DFT results

## Hf0.5Zr0.5O2 (Pca2₁) doped with Ce at 6.25% of the cation sublattice, stress-free, one quasi-random Hf15Zr15Ce2O64 cell
r²SCAN+rVV10 results
Born effective charge Z* of Ce (average): 5.50 e
Born effective charge Z* of Hf (average): 5.28 e
Born effective charge Z* of Zr (average): 5.36 e
Born effective charge Z* of O (average): -2.67 e

## Hf0.5Zr0.5O2 (Pca2₁) doped with Ce at 6.25% of the cation sublattice, (001) film at -2% biaxial strain, one quasi-random Hf15Zr15Ce2O64 cell
r²SCAN+rVV10 results
Born effective charge Z* of Ce (average): 5.53 e
Born effective charge Z* of Hf (average): 5.28 e
Born effective charge Z* of Zr (average): 5.37 e
Born effective charge Z* of O (average): -2.67 e

## Pca2_1 HfO2:Ce (6.25% of cation sites) with the dopants placed in successive adjacent cation planes perpendicular to the polar phase's c axis, stress-free, Hf30Ce2O64 cell
r²SCAN+rVV10 results
Born effective charge Z* of Ce (average): 5.46 e
Born effective charge Z* of Hf (average): 5.24 e
Born effective charge Z* of O (average): -2.63 e

## ZrO2 (Pca2₁) doped with Ce at 6.25% of the cation sublattice, (001) film at -3% biaxial strain, one quasi-random Zr30Ce2O64 cell
r²SCAN+rVV10 results
Born effective charge Z* of Ce (average): 5.57 e
Born effective charge Z* of Zr (average): 5.41 e
Born effective charge Z* of O (average): -2.71 e

## ZrO2, tetragonal, S.G. P42/nmc, 12.5% of cation sites occupied by Ce, clamped to the polar phase's (111) plane at +2% biaxial strain, in its own lowest orientation, one quasi-random Zr28Ce4O64 cell
r²SCAN+rVV10 results
remark: the tetragonal cell is distorted, and is tetragonal only on average
Born effective charge Z* of Ce (average): 5.46 e
Born effective charge Z* of Zr (average): 5.45 e
Born effective charge Z* of O (average): -2.72 e